| Crystal | Symmetry | Case | Functional | Remark | Result |
|---|---|---|---|---|---|
| Si28B6P4O75 model of BPSG with three B and two P for every 14 Si | - | reaction B-O + H2S → B-SH + H-O of one molecule with one B-O bond, a single B–O bond of 1.37 Å picked for a low-lying TS, where the attacked B has 3 O neighbours and the leaving O has 1 B and 1 Si, inclined at 118° to the bond, with the molecule nearby before it reacts | r²SCAN+rVV10 | the glass is a bond-switching model | distance from the attacked B to the leaving O 1.38 Å; distance from the attacked B to the molecule's S 3.25 Å; distance from the molecule's S to the transferred H 1.34 Å; distance from the leaving O to the transferred H 2.95 Å |
| α-alumina | R-3c | Hg-on-Al substitution, charge +2, spin 1/2, about C1 symmetry, nucleus: O with 4 Al at 1.86 to 1.98 Å, 2.53 Å from the atom with the most spin | HSE06 hybrid DFT | - | net p spin on the atom (in its PAW sphere) 0.039 electrons |
| GaP (gallium phosphide) | - | Ir-on-Ga substitution | r2SCAN meta-GGA | - | distance from the Ir atom to its nearest neighbour, P (charge -1) 2.28 Å; displacement of the Ir atom from the lattice site (charge -1) 0.15 Å |
| bare RuO2(110) surface | - | ordered monolayer of the alcohol C4H10O (R-OH → RO* + H*, R = butyl, H* on a surface anion), molecular coverage 2.55 nm⁻², 1 per periodic cell | r²SCAN+rVV10 on rev-vdW-DF2 geometries | this kind of calculation missed its lab check; r2SCAN+rVV10's magnetism here may be an artefact; such changes were mostly too negative; without spin, though the layer may be magnetic | change in work function on coating -0.88 eV |
| orthorhombic MoN (molybdenum mononitride) | Pnma | Ca diffusion via vacancies, replacing molybdenum, paired with a molybdenum vacancy, with b < c < a | optB86b-vdW on r²SCAN geometries | not checked against measurements; the perfect host can distort, which makes this less sure; a structure wasn't relaxed in its final electronic state; activation energies built on it missed their lab check | migration barrier (along [010]) 3.21 eV; upper bound on the migration barrier (within the (100) plane) 3.43 eV; upper bound on the migration barrier (in all three dimensions) 3.66 eV; top of the highest hop in which the guest moves (above the lowest guest-vacancy pair) 0.73 eV |
| NH2- and NH-covered beta-phase Si3N4(0001) (6.0 and 6.0 per nm², respectively) | - | surface N atom (bonded to 2 H and Si, and to Ni of the adsorbate; donating an H bond to N; level with the adsorbate-free surface's top heavy atom) beside the adsorbed product of the step Ni(CO)4 → Ni(CO)3* + CO, coverage 0.67 × 10¹⁴ cm⁻² | r²SCAN+rVV10 | the product may have lower forms | bond length N-H 1.02 Å; bond length N-Si 1.77 Å; bond length N-Ni (to the adsorbate) 2.08 Å; hydrogen-bond length from H to its acceptor (donated to N) 2.04 Å |
| the reaction CHC(O)CHC(CH)O* + O* → CHC(O)CC(CH)O* + OH* on Ir(100) | - | - | optB88-vdW//rev-vdW-DF2 | the same calculation in rev-vdW-DF2 missed its lab check | activation barrier from the separately adsorbed reactants 1.64 eV |
| gas-phase ion-pair formation e⁻ + SnCl2(NMe2)2 → SnCl2(NMe2)⁻ + NMe2⁺ (rearranged) + e⁻ | - | - | ωB97M-V//ωB97X-D3(BJ) | not checked against measurements | thermochemical threshold energy at 0 K 4.77 eV |
| gaseous Zr(NMe2)3(O2CH) | - | name: tris(dimethylamido)(formato)zirconium | G0W0@ωB97X-D3(BJ)//ωB97X-D3(BJ) | not checked against measurements | binding energy of occupied level 1 (counted from the highest, with levels of like energy grouped) 8.1 eV; binding energy of occupied level 2 (counted from the highest, with levels of like energy grouped) 8.4 eV; binding energy of occupied level 3 (counted from the highest, with levels of like energy grouped) 10.6 eV; binding energy of occupied level 4 (counted from the highest, with levels of like energy grouped) 10.8 eV; binding energy of occupied level 5 (counted from the highest, with levels of like energy grouped) 11.2 eV; binding energy of occupied level 6 (counted from the highest, with levels of like energy grouped) 11.7 eV |
| the transition state of the gas-phase addition Mo((CH3)3CN)2Cl2 + SiH4 → Mo((CH3)3CNH)((CH3)3CN)(SiH3)Cl2 | - | singlet path | ωB97X-D3(BJ) | - | H-Si distance (breaking bond) 1.92 Å; H-Si Mayer bond order (breaking bond) 0.30; Mo-Si distance (forming bond) 2.61 Å; Mo-Si Mayer bond order (forming bond) 0.73; H-N distance (forming bond) 1.40 Å; H-N Mayer bond order (forming bond) 0.34 |
| O vacancy in amorphous In–Zn–O with a cation ratio In:Zn of 1:3 | - | average over samples | DD-PBE0 + transition-state theory with r²SCAN prefactors | a learned potential made the glass; not checked against measurements | log10 of the defect's diffusivity in cm²/s (charge +2, at 100 °C) -19.6; log10 of the defect's diffusivity in cm²/s (charge +2, at 200 °C) -15.7; log10 of the defect's diffusivity in cm²/s (charge +2, at 300 °C) -13.2; log10 of the defect's diffusivity in cm²/s (charge +2, at 400 °C) -11.5 |
| (100)-oriented Si0.5Ge0.5 with a 2×1 surface whose dimer atoms each carry one H | - | etch step (*GeH)(*Si)2SiH + Cl2(g) → (*GeH)(*Si)SiHCl + *SiCl (Cl2 breaking the Si-Si back bond), reacting Si initially bonded to H (1.49 Å), Si (2.35 Å), Si (2.36 Å) and Ge (2.46 Å), breaking the 2.36 Å bond, cell area 1.22 nm² | r²SCAN+rVV10 | its k-points omit Γ, so the gap may be too wide; one random arrangement of the alloy | highest occupied level of the slab (before the step, relative to vacuum) -5.06 eV; lowest unoccupied level of the slab (before the step, relative to vacuum) -3.37 eV; highest occupied level of the slab (after the step, with any gaseous product gone, relative to vacuum) -5.38 eV; lowest unoccupied level of the slab (after the step, with any gaseous product gone, relative to vacuum) -3.65 eV |
| the reaction CoCl2* → CoCl* + Cl* on Co/Si-terminated CoSi(100) precovered with 8.5 Cl per nm² | - | 1.17 nm² cell | RPBE//rev-vdW-DF2 | the surface itself rearranges; the layer rearranges into a higher form than its reference, and a lower one may exist; an adsorbed state may be short-lived; the barrier may be too high, as the path starts above the reactants' lowest state; the products may have a lower form, or attract; only an estimate, as no saddle converged | reverse activation barrier from the separately adsorbed products 0.73 eV |
| reaction of MoCl5(g) with 5/3 Al(CH3)3(g) to give Mo(s), 5/3 AlCl3(g) and 5/2 C2H6(g) | - | - | ωB97M(2) with measured sublimation enthalpies | the same calculation in ωB97M-V missed its lab check | reaction enthalpy at 298 K -7.01 eV |
| V_Se+F near the a-Al2O3/1L-WSe2 interface | - | 1.6 Å from interface 1, on the WSe2 monolayer side | HSE06+D3(BJ) | one site in one model; includes a wider rearrangement of the stack; not checked against measurements | binding energy (positive if bound) relative to interstitial F 0.1 Å into the amorphous Al2O3 (Fermi level at the VBM of monolayer WSe2) 1.45 eV; binding energy (positive if bound) relative to interstitial F 0.1 Å into the amorphous Al2O3 (Fermi level at mid-gap of monolayer WSe2) 0.88 eV |
| amorphous InGaZn4O7 with an amorphous Al2O3 overlayer | - | Al atom (bonded to 4 O at 1.70 to 1.80 Å; 2.7 Å from the defect's centre; 1.4 Å into the amorphous InGaZn4O7 from the interface) at an O vacancy with added N (charge +2; spin moment 1 μB; 0.6 Å into the amorphous InGaZn4O7 from the interface) in a stack | PBEsol ΔSCF on HSE06 geometries | atoms' shifts narrowly missed their lab check; one small model of the interface; the mean of any spin-split line; includes a wider rearrangement of the stack; the frozen core made Al's shifts 12% off in test molecules; includes this model's interface dipole | core-level Al 2p binding-energy shift (relative to the mean line inside the amorphous Al2O3 without the defect) 0.24 eV |
| bare m-ZrO2(-111) surface | - | F atom (bonded to W; F-W 1.83 Å; one of 2 alike) of intact adsorbed WF6, coverage 0.75 × 10¹⁴ cm⁻² | r²SCAN ΔSCF on r²SCAN+rVV10 geometries | not checked against measurements; at best metastable, as a reacted form is lower; less sure, as electrons probably drifted into a level that the hole pulls down | core-level F 1s binding-energy shift (relative to F bonded to W in gaseous WF6) -2.30 eV; final-state (screening) part of the F 1s shift (relative to F bonded to W in gaseous WF6) -1.56 eV |
| non-crystalline In-Ga oxide of metal composition In:Ga = 1:1 | - | O atom (of a hydroxyl; neighbours Ga at 1.92 Å (which has 4 O), Ga at 1.98 Å (4 O); H at 0.977 Å; 0.98 Å from the defect) at interstitial H (charge +1; as a hydroxyl; nearest metals Ga at 2.4 Å, Ga at 2.5 Å, Ga at 2.5 Å, Ga at 2.6 Å and In at 3.2 Å), smeared by 1 eV, energy axis anchored to the peak position measured for ZnO | LAK with a full core hole on r²SCAN geometries | not checked against measurements; a learned potential made the glass | peak cross-section of the O K-edge absorption (1st of 2 peaks) 1.78 Mb; peak cross-section of the O K-edge absorption (2nd of 2 peaks) 1.13 Mb |
| N replacing O, plus added F, near the interface of an amorphous SiO2 layer on amorphous InGaZnO4 | - | 3.0 Å into the a-InGaZnO4 from interface 1 | HSE06 hybrid DFT | one site in one model; not checked against measurements | binding energy (positive if bound) relative to interstitial F 5.1 Å into the amorphous InGaZnO4 (Fermi level at the CBM of amorphous InGaZnO4) -0.25 eV |
| amorphous oxide with a metal composition of In:Ga:Zn = 3:2:1 | - | Ga atom (with a share of the trapped electrons; neighbours O at 1.90, 1.92 and 2.12 Å; nearest metal Zn at 2.34 Å; 1.74 Å from the defect) at an O vacancy (charge 0; the missing O was bonded to 1 In, 1 Ga and 2 Zn; nearest metals Ga at 1.7 Å, Zn at 2.0 Å, In at 2.4 Å, Zn at 2.5 Å and Ga at 3.2 Å) | r2SCAN meta-GGA | a learned potential made the glass | gain of s electrons in the atom's sphere (relative to the same atom without the defect) 0.13 |
| clean β-Ga2O3(010) slab | - | band of the antisymmetric C-H stretch of CH3 bonded to Si (4 modes per cell) at the reacting site after the step SiMe3(NMe2) → SiMe3* + NMe2*, A_cell = 1.4 nm² | rev-vdW-DF2 | such values missed their lab check in r2SCAN+rVV10; the product may have lower forms | harmonic wavenumber (intensity-weighted mean) 2999 cm-1 |
| Al(N(CH3)2)(EtCp)* → Al(EtCp)* + N(CH3)2* at the Al/Ru-terminated RuAl(110) surface | - | - | rev-vdW-DF2 | this method missed its lab check; an adsorbate's ring lies on the surface, and has nearly left its metal | activation barrier from the adsorbed reactant 0.96 eV |
| Ge–O bond cleavage in Ge(OH)-OGeOH (a cluster model of GeO) by OH⁻ in aqueous solution | - | 3 extra explicit H2O, [etchant] = 1 M, associative pathway | ωB97M-V/C-PCM//B3LYP-D4 | this method missed its lab check | Gibbs energy of the product complex relative to the separated reactants (25 °C) -55.4 kJ/mol |
| tetragonal phase of HfO2 (space group P42/nmc) with N and F substituted on 1.56% and 1.56% of the anion sites, respectively | - | unstrained Hf32O62NF supercell | GGA-PBEsol | not checked against measurements; the tetragonal cell has distorted in this method | shortest edge of the pseudocubic cell 5.058 Å; middle edge of the pseudocubic cell 5.081 Å; longest edge of the pseudocubic cell 5.185 Å |